Ag2GeS3 in Cc
functional: LDA
remark: doubtful: the gap is so narrow that the bands may be inverted
direction-averaged hole mass mh (harmonic mean): 0.199 m_e

PbGe4Si7 in Cm
functional: SevenNet-0 (machine-learned potential)
remark: without LO-TO splitting
highest optical phonon frequency at Γ: 411 1/cm

AlGa2P2Sb in P3m1
functional: LDA
atomic volume: 23 A^3/atom

GeSi5 in Imm2, at 2 GPa
functional: HSE06@PBE
calculated direct band gap: 1.583 eV

Pb2Cd4S3Se3 in P3m1
functional: LDA
direction-averaged hole mass mh (harmonic mean): 1.051 m_e

BiNbLi2O6 in R3, -1% (0001) biaxial strain
functional: PET-MAD-S 1.6+D3(BJ) (machine-learned potential)
atomic volume: 11 A^3/atom

NbS2 in P63/mmc
functional: PBE+D3(BJ)
atomic volume: 18 A^3/atom

CrVTaC in P-3m1
functional: r2SCAN
D(E) averaged from about 0.2 eV below to about 0.2 eV above EF: 0.613 states/eV per atom

AlYSe3 in R-3c
functional: PET-MAD-S 1.6 (machine-learned potential)
formation energy per atom: -1.4 eV atom⁻¹

SnSi9 in I-4
functional: r2SCAN
remark: without LO-TO splitting
highest optical phonon frequency at Γ: 504 1/cm

MoS2, 2D sheet
functional: HSE06
valence band maximum below the vacuum level: 6.3 eV

Nb2LiKO6 in R3m, +1.6% (0001) biaxial strain
functional: HSE06@PBE
calculated direct band gap: 3.920 eV